Calculated properties

Crystal	System	Method	Closest Ni-Rh approach [Å]	Nickel solute charge by Bader partitioning [e]	Segregation-induced normal expansion of the grain boundary, relative to the undecorated boundary [Å]
nickel at the symmetric [1-10] tilt boundary Σ3 (112) of fcc rhodium	substituting for Rh, 1.41 solute atoms per nm²	r2SCAN	2.55	0.21	-0.03